First-principles data

monoclinic (P21/c) HfO2 with Sr on 3.12% of the cation sites, compensating vacancies on 1.56% of the O sites and uncompensated vacancies on 1.56% of the O sites, stress-free, one quasi-random Hf31SrO62 cell by r2SCAN+rVV10 -> mass density ρ 9.991 g/cm³, effective phonon frequency of the polar modes 342 cm⁻¹
Ta monomer on Ir(110) by r2SCAN+rVV10 (remark: this method missed its lab check on barriers; the program warned about an electronic state; the slab's magnetism may be an artefact) -> minimum activation energy for surface diffusion by hopping 0.887 eV, E_a for hopping along the second-fastest diffusion direction 2.204 eV, activation energy for adatom exchange with a surface atom 0.862 eV
W on Ga's site with added H near the interface of amorphous Al2O3 on β-Ga2O3(-201), distance into β-Ga2O3 from interface 1: 2.3 Å by r2SCAN (remark: one site in one model; one charge is only metastable; the passivant doesn't stay bonded at the defect; its depth differs with its charge; not checked against measurements) -> (+2/+1) charge-state transition level above the valence-band edge of β-Ga2O3 3.50 eV, (+2/0) charge-state transition level above the valence-band edge of β-Ga2O3 3.21 eV
Ru (space group P6_3/mmc, No. 194), Mo randomly substituted for Ru, 12.0 for every 100 atomic sites of the perfect crystal by LDA on PBEsol geometries -> g(E_F), electronic density of states per atom at the Fermi level 0.77 states/(eV atom)
In-Ga-O in the amorphous phase (In:Ga at. ratio 3:1), Ga atom (neighbours O at 1.86, 1.87, 1.97 and 2.01 Å; H at 1.69 Å; nearest metal In at 3.19 Å; 1.69 Å from the defect) at an O vacancy holding one H (charge +1; as H on metal; the missing O was bonded to 3 In and 1 Ga; nearest metals Ga at 1.8 Å, In at 2.2 Å, In at 2.3 Å, In at 2.8 Å and Ga at 3.4 Å) by r2SCAN ΔSCF (remark: not checked against measurements; a learned potential made the glass; without the cell's charged background, about 0.2 eV higher per unit of positive charge) -> Ga 2p core-level shift (CLS) from the mean Ga binding energy in the pristine film -0.06 eV
pristine Co(0001), ordered monolayer of the thiol C12H10S (R-SH → RS* + ½ H2, R = biphenyl-4-yl), 3.17 × 10¹⁴ molecules/cm², 1 per cell by rev-vdW-DF2 (remark: not checked against measurements) -> ΔE_rxn per molecule (vs uncoated surface + gas, negative if favourable) -2.43 eV, area-normalised energy of reaction between the uncoated substrate and the vapour (negative when exothermic) -7.7 eV/nm², work function of the bare surface 5.23 eV
reaction Hf(cyclo[CCHCHCHCH])Cl* → HfCl* + cyclo[CCHCHCHCH]* on Hf/N-terminated HfN(100) by harmonic transition-state theory on RPBE//rev-vdW-DF2 (remark: the saddle is mainly another motion than the bond's breaking) -> log10 k_f(200 °C) in s⁻¹ -12.1, log10 k_f(300 °C) in s⁻¹ -7.7, log10 k_f(400 °C) in s⁻¹ -4.5, base-10 logarithm of the per-site reverse rate constant in s⁻¹ at 300 °C and unit coverages 9.5
zinc-blende BN, S substitutional on N paired with the B vacancy, charge -1, spin 1/2, about C3v symmetry, nucleus: N with 3 B at 1.49 to 1.51 Å, 2.35 Å from the atom with the most spin, mean of 3 alike by PBEsol on HSE06 geometries -> a_iso(¹⁴N) 18.8 MHz, ¹⁴N dipolar HFCC A_dip (A∥ = A_iso + 2A_dip) 7.95 MHz, e²Qq/h (¹⁴N) -1.92 MHz, Voronoi spin population of the atom 0.149 electrons
amorphous In-Ga-Zn oxide (In:Ga:Zn = 10:1:1), In atom (neighbours O at 2.08, 2.12, 2.13, 2.16 and 2.19 Å; nearest metal In at 3.07 Å; 2.2 Å from the defect) at an O vacancy (charge +1; the missing O was bonded to 2 In and 1 Ga; nearest metals In at 1.8 Å, In at 2.2 Å, Ga at 2.8 Å, In at 3.2 Å and In at 3.5 Å) by r2SCAN (remark: a learned potential made the glass; it may ionize in a larger cell; this form is never the stable one in HSE06) -> l = 0 component of the spin population in the atom's PAW augmentation sphere 0.004 electrons, p-projected spin density integrated over the atomic PAW sphere 0.006 electrons, d component of the site-projected spin magnetisation (PAW sphere) 0.005 electrons
single W adatom on Mo(110) with Ga in a quarter of its top layer by RPBE (remark: the same calculation in r2SCAN+rVV10 missed its lab check on metal adatoms; the added element's arrangement is assumed) -> E_b of the adatom relative to the free atom (negative = bound) -5.686 eV
Rh_6 on Si(111):CH3, one CH3 per outermost Si atom, lowest-energy structure found, unreacted with the surface by PBEsol (remark: the same calculation in r2SCAN+rVV10 missed its lab check; an atom lies within the surface; may include a change of the surface itself; the lowest form lies wholly beneath the top layer; a cluster reacted with the surface in this method; the flat form isn't level) -> formation energy per atom relative to the bulk metal -0.17 eV, E_b = (E_slab + n E_atom − E_cluster/slab)/n 6.84 eV, energy to split into supported clusters of 3 and 3 atoms 1.76 eV
bulk ZnTe (F-43m) in which 3.12% of the tellurium sites are occupied by nitrogen (impurity density 5.6×10²⁰ cm⁻³), neutral dopant repeated periodically, cell clamped at the dopant-free r2SCAN+rVV10 lattice, SO coupling ignored by TASK on r2SCAN geometries (remark: the same calculation in HSE06 missed its lab check) -> doping-induced increase in optical bandgap -0.288 eV, hole conductivity effective mass 0.545 m0, bare plasma energy 1.19 eV
tetragonal GeO2, Cd substitutional on Ge by HSE06 -> distance between Cd and its nearest neighbor O in the 0 charge state 2.03 Å, off-centre displacement of the Cd atom at charge 0 0.00 Å, distance between Cd and its nearest neighbor O in the -1 charge state 2.07 Å, off-centre displacement of the Cd atom at charge -1 0.00 Å, distance between Cd and its nearest neighbor O in the -2 charge state 2.10 Å, off-centre displacement of the Cd atom at charge -2 0.00 Å
gaseous Ru(NMe2)3, name: tris(dimethylamido)ruthenium by binary-encounter-Bethe (BEB) theory on G0W0 levels//ωB97X-D3(BJ) (remark: not checked against measurements) -> peak electron-impact TICS 35.0 Å², electron energy E_max at peak ionization cross section 72 eV
regular Si-O bond near the interface of orthorhombic HfO2(100) on amorphous SiO2, 0.6 Å into the amorphous SiO2 from interface 1, total charge 0, reaction: among the atoms of Si-O + H2O, a step that breaks Hf-O, Hf-O and O-H and forms Hf-O and O-H by RPBE + transition-state theory with a kT/h prefactor (remark: one path at one site in one model; a more direct path may be much lower; not checked against measurements) -> lg(k_f/s⁻¹), ZPE-corrected, at 125 °C -11.8, lg(k_f/s⁻¹), ZPE-corrected, at 400 °C -1.5, log10(k_rev/s⁻¹) with zero-point energy correction at 125 °C 8.1, log10(k_rev/s⁻¹) with zero-point energy correction at 400 °C 10.3
reaction Ti(CH3CH(CH3)O)2* → Ti(CH3CH(CH2)O)(CH3CH(CH3)O)* + H* on Si/Ti-terminated Ti5Si3(0001) by harmonic transition-state theory on r2SCAN+rVV10//rev-vdW-DF2 (remark: the same calculation in rev-vdW-DF2 missed its lab check on barriers; run without spin, with rev-vdW-DF2's change with spin added; the program warned about an electronic state) -> log10 k_f(200 °C) in s⁻¹ 8.2, log10 k_f(300 °C) in s⁻¹ 8.9, log10 k_f(400 °C) in s⁻¹ 9.4, base-10 logarithm of the per-site reverse rate constant in s⁻¹ at 300 °C and unit coverages -6.0
wurtzite ZnO doped with Y (4.17% of cation sites), charge-compensated by cation vacancies (2.08% of cation sites), 0 GPa, Zn45Y2O48 quasirandom supercell, single configuration, one polar domain by r2SCAN+rVV10 (remark: this method missed its lab check) -> d33 12.9 pm/V, d31 -6.1 pm/V, d15 -13.0 pm/V, effective d33,f of a film clamped by its substrate, along c 6.74 pm/V
silicon-rich hydrogenated amorphous silicon nitride (SiN:H) with 13% H (modelled as Si52N56H16), reaction Si-Si + NH3 → Si-NH2 + H-Si of one molecule with one Si-Si bond, at one 2.37 Å bond picked as typical, with the attacked Si bonded to 2 N and 2 Si, and the leaving Si to 1 H, 2 N and 1 Si at angles of 100°, 114° and 119° to the bond by r2SCAN on r2SCAN+rVV10 geometries (remark: not checked against measurements; the glass is a bond-switching model) -> insertion energy of the intact molecule from the gas phase to a site beside the bond in the empty glass -0.34 eV
CoSi2 (space group Fm-3m, No. 225), cleavage along a (111) plane doped with Ni at Co sites, fluorite lattice, Ni sheet at 2.05 per nm² = 1 per 4 2D primitive cells, neutral cell, interplanar spacing at the cut 1.53 Å, Si termination on both cleaved faces by r2SCAN (remark: not checked against measurements) -> W_sep(with Ni) − W_sep(pure) per Ni atom for rigid cleavage -0.22 eV, peak tensile stress in unrelaxed cleavage 30.4 GPa, relative change in cohesive strength (peak traction) vs. the pure crystal -1.1 %
amorphous mixed oxide of indium, gallium and zinc in the atomic proportions 5:1:6, Ga atom (bonded to 4 O; 3.09 Å from the defect) at interstitial H (charge -1; as H on metal; nearest metals Zn at 1.6 Å, In at 2.6 Å, Zn at 2.7 Å, Ga at 3.1 Å and Zn at 3.1 Å) by r2SCAN (remark: not checked against measurements; a learned potential made the glass; usually not the lowest form at this charge; includes a lasting rearrangement of the glass; without the cell's charged background, about 0.2 eV higher per unit of positive charge; with the core hole its sign may differ) -> Ga 1s binding energy shift in the initial-state approximation, relative to the Ga mean in the pristine film 0.27 eV, initial-state gallium 1s core-electron binding energy minus that of the same atom without the defect 0.23 eV
amorphous Ga-Zn oxide (Ga:Zn = 2:1), O atom (bonded to 3 Ga; 2.81 Å from the defect) at an O vacancy (charge 0; the missing O was bonded to 2 Ga and 1 Zn; nearest metals Zn at 1.6 Å, Ga at 1.7 Å, Ga at 2.4 Å, Ga at 3.1 Å and Ga at 3.2 Å) by r2SCAN (remark: not checked against measurements; a learned potential made the glass; with the core hole its sign may differ) -> O 1s binding energy shift in the initial-state approximation, relative to the O mean in the pristine film 0.15 eV, initial-state oxygen 1s core-electron binding energy minus that of the same atom without the defect -0.27 eV
In-Zn-O in the amorphous phase (In:Zn at. ratio 1:1), O atom (neighbours Zn at 1.87 Å (which has 2 O), Zn at 1.92 Å (4 O), In at 2.11 Å (6 O); 3.26 Å from the defect) at an O vacancy holding one H (charge 0; as H on metal; the missing O was bonded to 1 In and 2 Zn; nearest metals Zn at 1.8 Å, Zn at 1.9 Å, In at 2.7 Å, Zn at 3.2 Å and Zn at 3.7 Å) by r2SCAN (remark: not checked against measurements; a learned potential made the glass; this form is never the stable one in HSE06) -> Fermi contact coupling A_iso of ¹⁷O -19.4 MHz, oxygen-17 principal hyperfine parameter A of smallest magnitude -11.3 MHz, ¹⁷O HFC tensor principal value of intermediate magnitude -11.3 MHz, ¹⁷O hyperfine tensor eigenvalue of greatest magnitude -35.6 MHz
amorphous mixed oxide of indium, gallium and zinc in the atomic proportions 1:1:4, Zn atom (with a share of the trapped electrons; neighbours O at 1.93, 2.07 and 2.08 Å; nearest metal Zn at 2.59 Å; 1.62 Å from the defect) at an O vacancy (charge 0; the missing O was bonded to 4 Zn; nearest metals Zn at 1.6 Å, Zn at 1.7 Å, Zn at 1.8 Å, Zn at 1.8 Å and Ga at 3.5 Å) by LAK on r2SCAN geometries (remark: such values missed their lab check; a learned potential made the glass) -> ⁶⁷Zn quadrupole coupling constant (C_Q) -15.9 MHz, electric field gradient asymmetry parameter 0.86
dissociation of adsorbed Ta(CH3O)4(NH3) to adsorbed Ta(CH3O)3(NH3) and CH3O on N-terminated ε-TaN(10-11) by r2SCAN+rVV10//rev-vdW-DF2 (remark: this method puts whole depositions too far uphill) -> reaction energy at infinite separation of the adsorbed species -0.47 eV
O interstitial near the amorphous HfO2/amorphous Al2O3 interface, d = 1.8 Å from interface 1 into a-HfO2, first shell: 2 Al / 1 O (charge +2), 4 Al (charge -2) by HSE06 (remark: one site in one model; the defect moves or rebonds away from this site; not converged with the cell's size; its depth differs with its charge; this method missed its lab check) -> (0/-2) charge transition level above the VBM of amorphous HfO2 1.78 eV, E_CBM(a-HfO2) − ε(0/-2) 3.78 eV, (0/-2) charge transition level above the VBM of amorphous Al2O3 1.92 eV, E_CBM(a-Al2O3) − ε(0/-2) 3.52 eV
Al2Cu (space group I4/mcm, No. 140), S randomly substituted for Al, concentration 18% on the aluminum sublattice, 11.9 per 100 sites overall by PBEsol (remark: the lattice partly rebuilt itself on relaxing) -> ρ_calc 4.42 g/cm³, relative volume difference from the pristine crystal with the same number of sites (uncertain by 0.5 percentage points or more) 3.2 %
hydroxylated (-111) surface of monoclinic HfO2 with 2.3 terminal OH/nm² and 2.3 bridging OH/nm², band of the symmetric C-H stretch of CH2 bonded to C and Si (one mode per cell) at the reacting site after the step O-H* + Si(nPr)Cl3 → O-Si(nPr)Cl2* + HCl, in-plane cell area of 1.3 nm² by PBEsol (remark: not checked against measurements; the product may have lower forms; rough, from few k-points) -> infrared band strength per cell, summed over the two in-plane axes 2.8 km/mol
Sb_6 on clean rutile TiO2(110), lowest-energy structure found, unreacted with the surface by rev-vdW-DF2 (remark: the same calculation in r2SCAN+rVV10 missed its lab check; depends on the slab's thickness) -> energy released per atom when isolated adatoms aggregate into the cluster (positive if exothermic) 1.04 eV, detachment energy of one atom to an isolated adatom 0.90 eV, E_b = (E_slab + n E_atom − E_cluster/slab)/n 2.62 eV, energy to split into supported clusters of 4 and 2 atoms 1.03 eV, energy to split into supported clusters of 3 and 3 atoms 0.48 eV
glassy GeSe2, reaction Se-Se + CH3OH → Se-OCH3 + H-Se of one molecule with one Se-Se bond, at one 2.36 Å bond picked for a low transition state, with the attacked Se bonded to 1 Ge and 1 Se, and the leaving Se to 1 Se and 1 Ge at an angle of 101° to the bond by r2SCAN+rVV10 (remark: a learned potential made the glass) -> theoretical Γ-point band gap of the cell before the molecule is introduced 1.17 eV, theoretical band gap E_g of the simulation cell (Γ point, pre-reactive complex) 1.16 eV, theoretical Γ-point band gap of the product supercell 1.20 eV
pristine Au(111), ordered monolayer of the sulfonic acid C18H38O3S (R-SO3H → RSO3* + ½ H2, R = octadecyl), 4.58 × 10¹⁴ molecules/cm², 1 per cell by r2SCAN+rVV10 on rev-vdW-DF2 geometries (remark: this kind of calculation missed its lab check; such changes were mostly too negative; without the herringbone reconstruction) -> work function change upon coating -1.30 eV
tetragonal (P42/nmc) ZrO2 doped with 12.5 at.% Ti (cation basis), in-plane lattice fixed to the polar phase's (111) plane at -2% biaxial strain, most stable orientation of this phase, one Zr28Ti4O64 special quasirandom structure by PBEsol (remark: the same calculation in r2SCAN+rVV10 missed its lab check; the tetragonal cell is distorted, and is tetragonal only on average) -> energy difference from the polar Pca2_1 film, E − E_film(Pca2_1) -15.2 meV per formula unit
zinc-blende GaP (space group F-43m, No. 216), As substitutional on Ga, lowest-energy structure taken separately for each charge by DD-r2SCAN (remark: the same atoms are lower as another defect; not checked against measurements) -> charge-state +2 relaxation volume, Fermi level pinned to the valence band edge 4.3 Å^3, relaxation volume at charge +2, Fermi level at the bottom of the conduction band -1.4 Å^3, rate of change of the formation energy with equibiaxial tensile strain in (001), charge +2, Fermi level at the top of the valence band -28 meV/%, strain derivative of the defect formation energy under uniaxial tension along [110], charge state +2, Fermi level at the VBM -14 meV/%